orthorhombic Cs₂Zn₃S₄ (C222) / r2SCAN+rVV10 / magnetic moment 0.00 μB per atom
TlOF (Pbcm) / r²SCAN / volume 14.0 Å³ per atom
orthorhombic RbCuRu₂O₆ (Cmcm) / r2SCAN+rVV10 / density 4.92 g/cm³ / energy above competing phases 65 meV/atom / cohesive energy 4.72 eV/atom / states at Fermi level 0.39 per eV per atom
monoclinic Pb₂VTcO₆ (Cc) / r2SCAN+U / density 8.04 g/cm³ / energy above competing phases 69 meV/atom / states at Fermi level 0.02 per eV per atom
orthorhombic Bi₂VO₅ (Cmc2₁) / r²SCAN / volume 14.7 Å³ per atom
cubic Li₂BaPbF₆ (Fm-3m) / r²SCAN / formation energy -3.28 eV per atom
cubic ThPdPb (F-43m) / r²SCAN / density 11.33 g/cm³ / cohesive energy 5.10 eV/atom
hexagonal InAs (P6₃/mmc) / PBE / formation energy 0.00 eV per atom; vs expt.: InAs (F-43m): formation enthalpy -58.6 kJ/mol (298 K)
CsLiMnO3 (Pmma), transition: Néel / r2SCAN linear response / Curie-Weiss temperature by linear response -448 K / magnon bandwidth by linear response 87 meV / magnon speed by linear response 32.8 km/s
tetragonal ZnFeI₂F₂ (I4₁22) / r2SCAN+U / volume 21.6 Å³ per atom
monoclinic K₂Pb₂S₃ (P2₁/m) / PBEsol / density 4.21 g/cm³
cubic CsNiO₂ (Fd-3m) / r2SCAN+U / formation energy -1.14 eV per atom